First-principles data

Q: What does r²SCAN give for an O atom (bonded to 1 In and 3 Zn; 2.70 Å from the defect) at two interstitial H from a split H2 (charge 0; as one H on metal and a hydroxyl; the metals nearest to either H are Zn at 1.7 Å, In at 2.1 Å, Zn at 2.5 Å, Zn at 2.5 Å and In at 2.7 Å) in a-InGaZnO₄ obtained at a quenching rate of 270 K ps⁻¹ (remark: such values missed their lab check; a learned potential made the glass)?
A: The electric quadrupole coupling constant C_Q of the O-17 nucleus is 2.92 MHz and the EFG asymmetry parameter η is 0.60.

Task: estimate the r²SCAN+rVV10 result for the etch step (*Ge)2(*GeH)GeH + F2(g) → (*Ge)2(*GeH)GeF + HF(g) (F2 replacing H) on (100) germanium with a 2×1 dimer reconstruction and every dimer atom singly H-terminated (1.28 nm² cell) (remark: this method missed its lab check on barriers; a lower path may exist; for an etchant aimed at that atom, though a free one may go elsewhere; no saddle was found; the molecule's second half may instead land elsewhere or escape).
Answer: overall activation energy (maximum energy rise from any state to any later state, desorption included) 0.21 eV

Q: What does r²SCAN on HSE06 geometries give for Ni on Zr's site in monoclinic ZrO2 [P21/c] (charge -1, spin 1/2, about C1 symmetry, nucleus: Ni with 6 O at 1.86 to 2.19 Å, part of the defect and with the most spin) (remark: transition-metal guests' couplings missed their lab check; the orbital term is left out, and may be large)?
A: The b(⁶¹Ni) (A∥ = a_iso + 2b) is -62.0 MHz.

Q: What does DD-PBE0 on HSE06 geometries give for a vacancy–C defect pair (V_B–C_N) in BN [F-43m, No. 216] (charge 0, spin 1, about C3v symmetry, nucleus: B with 4 N at 1.53 to 1.58 Å, 1.53 Å from the atom with the most spin, mean of 3 alike)?
A: The ¹¹B Fermi contact term A_iso is -8.01 MHz, the ¹¹B anisotropic hyperfine constant b (A∥ = a + 2b) is 1.18 MHz and the atomic spin population (Voronoi partitioning) is -0.006 electrons.

Task: estimate the DD-RSH-CAM result for Fe in an interstitial position (Feᵢ) in ZnTe (remark: the guest may have taken a host atom's site).
Answer: nearest-neighbor Fe-Zn distance (charge state 0) 2.55 Å

Q: What does r²SCAN give for the recoil ejection of Si from the surface of 4H-SiC(000-1), with one H on each top C atom (kick along the outward normal to the Si atom, which has 4 Si-C bonds to the surface and lies 1.70 Å below the highest atom, 0.98 nm² cell at 0 K)?
A: The average Si-C bond length to the surface before the kick is 1.88 Å.

Task: estimate the HSE06+rVV10 on r²SCAN+rVV10 geometries result for free-standing monolayer 1H-MoS₂ with a 21.8°, Mo-Mo-bonded 5-7 tilt boundary and one adsorbed Sr atom (remark: not checked against measurements; assumes that the spin changes freely).
Answer: permeation barrier across the sheet, referenced to the landing site 6.91 eV

Q: What does LDA give for a monolayer of SnS-type Ge₂SSe whose upper sublayer holds Ge and S and whose lower sublayer holds Ge and Se (uniform polarization reversal at fixed lattice) (remark: not checked against measurements)?
A: The E_barrier (polarization switching) is 51.52 meV per 4-atom cell.

Q: What does r²SCAN+rVV10 give for the reaction Ti(OiPr)4 → Ti(OiPr)3* + OiPr* (dissociative adsorption) on uncovered TiN(100) surface (1.16 nm² cell) (remark: a structure isn't fully relaxed)?
A: The ΔZPE of reaction (separated reactants → product) is 0.00 eV.

Q: What does r²SCAN+rVV10 give for C-alloyed BaTiO₃ perovskite with 1 C on the Ti sublattice per 8 formula units (stress-free, space group R3m, pseudocubic axes a ≤ b ≤ c) (remark: this method missed its lab check; functionals give different forms of the perovskite cell; the cell is polar, so this may be a frozen ferroelectric's response)?
A: The frequency of the a-polarised soft phonon is 171 cm⁻¹, the soft phonon frequency for polarization along b is 171 cm⁻¹, the frequency of the soft mode polarized along c is 171 cm⁻¹, the a-axis soft-mode contribution normalized to the a-axis ionic dielectric constant is 0.23, the soft-mode fraction of the ionic dielectric constant along b is 0.23 and the fraction of the c-axis ionic permittivity due to the soft mode is 0.23.

Q: What does r²SCAN+rVV10 give for the initially bare NiSi(010) surface (Pnma, shortest axis b) at an adsorbed O coverage of 3.5 nm⁻² (1.13 nm² cell) (remark: a rebuilt layer, which a real surface needn't reach; the starting surface has a lower form)?
A: The average Bader charge on added O atoms coordinated to 2 Si is -1.64 e and the ⟨d(O–Si)⟩ for added O bonded to 2 Si is 1.698 Å.

Task: estimate the optB88-vdW//rev-vdW-DF2 result for SiH₃Cl* on Cl-precovered Ni-terminated δ-Ni₂Si(100) (cell axes ordered b < a < c, 5.7 Cl per nm²) (1.05 nm² cell) (remark: the same calculation in rev-vdW-DF2 missed its lab check on clean surfaces; the layer rearranges into a higher form than its reference, and a lower one may exist).
Answer: adsorption energy, with more negative values meaning stronger binding -1.32 eV

Q: What does optB88-vdW on rev-vdW-DF2 geometries give for an ordered monolayer of the carboxylic acid C3H6O2 (R-COOH → RCOO* + ½ H2, R = ethyl) on bare Al(111) substrate (4.84 molecules per nm², 1 per cell) (remark: this kind of calculation missed its lab check; such changes were mostly too negative; noisy by about 0.05 eV; a thicker slab binds a little more weakly)?
A: The work function shift ΔΦ on coating is -1.69 eV.

Task: estimate the PBEsol ΔSCF on r²SCAN+rVV10 geometries result for an N atom (bonded to 2 C and Al) of intact adsorbed Al(NMe2)3 on adsorbate-free Ir(111) (coverage 0.98 per nm²) (remark: not checked against measurements).
Answer: core-level N 1s binding-energy shift (relative to N bonded to 2 C and Al in gaseous Al(NMe2)3, after adding the adsorbate-free surface's work function) -0.73 eV

Task: estimate the optB88-vdW on rev-vdW-DF2 geometries result for an ordered monolayer of the thiol C11H25NS (R-SH → RS* + ½ H2, R = 11-aminoundecyl) on bare Mo(110) substrate (4.09 molecules per nm², 2 per cell) (remark: this kind of calculation missed its lab check; such changes were mostly too negative; noisy by about 0.05 eV).
Answer: work function shift ΔΦ on coating -2.42 eV

Task: estimate the HSE06 ΔSCF on r²SCAN geometries result for a Zn atom (neighbours O at 1.92, 1.95 and 2.02 Å; H at 1.80 and 1.89 Å; nearest metal Ga at 3.11 Å; 1.79 Å from the defect) at an O vacancy holding two H (charge 0; as two H on metals; the missing O was bonded to 1 In, 1 Ga and 1 Zn; nearest metals Zn at 1.8 Å, Ga at 2.1 Å, In at 2.6 Å, Ga at 3.1 Å and Ga at 3.2 Å) in amorphous mixed oxide of indium, gallium and zinc in the atomic proportions 1:2:1 (remark: not checked against measurements; a learned potential made the glass).
Answer: core-electron binding energy shift ΔCEBE of Zn 2p from the Zn mean in the defect-free film -0.06 eV